Computed values

Al₃₆FeTi₃₆Zr₃₅ (space group R-3m, No. 166) by DFT-r2SCAN => mass density 4.96 g/cm3, formation energy ΔEcp relative to the most competing phases 49 meV per atom, cohesion energy 5.00 eV atom⁻¹, density of states at the Fermi level 0.90 per eV per atom
Bi2Sn3Se6 (space group R-3m), (0001) surface by r²SCAN+rVV10 => ionization potential (IP) 5.39 eV